Simulation summary

optB88-vdW gives a neutral O vacancy (next to 2 Nb) in tetragonal TiNbBa2O6 [P4/mmm, #123] (30-atom cell, from the pure elements) (remark: doubtful: it includes the strain energy of another functional's geometry) a ΔEf of 7.16 eV.

PET-OMat-S (machine-learned potential) predicts that a neutral In vacancy (10-fold site) in tetragonal indium(II) telluride [I4/mcm, #140] (32-atom cell, In-rich) has a ΔEf of 0.50 eV.